the reaction RhCl(CO)2* → Rh(CO)2* + Cl* on Rh(211) precovered with 7.5 CH3 per nm², 1.07 nm² cell | rev-vdW-DF2 (remark: the barrier may be too high, as the path starts above the reactants' lowest state; the saddle has no imaginary mode on a rigid slab) | breaking Rh-Cl bond distance at the TS: 2.80 Å | Q$_{ads}$^TS (Bader, net): -0.64 e | ZPVE correction to the forward barrier height: -0.01 eV